Zr<sub>2</sub>Ag<sub>2</sub>GaAl in P-6m2
functional: LAK
density of states within about 0.2 eV of the Fermi level: 0.773 states/eV per atom